compound  symmetry  case  method  remark  ΔE_f [eV per atom]  lab value
ZrPtSe2Te2  #6  free-standing 2D crystal, 1 layer  PET-OMat-S (machine-learned potential)  doubtful: it includes the strain energy of another functional's geometry  -0.7  -
chalcopyrite-type ZGP  -  -  DFT-PBE  -  -0.2  formation enthalpy -0.251 eV/atom
elpasolite cesium silver indium chloride  -  -  PET-MAD-S 1.6 (machine-learned potential)  -  -1.7  -
TaSiC2  #160  -  MACE-MPA-0 (machine-learned potential)  -  0.0  -
In2NAs  R3m  -  PET-MAD-S 1.6 (machine-learned potential)  -  0.0  -
InGaAlAs3  P3m1  -  DFT-PBEsol  -  -0.3  -
Sn2SiGe3  #8  -  PBE+D3(BJ)  -  0.1  -
Ge3Si5  #6  -  DFT (r2SCAN)  -  0.0  -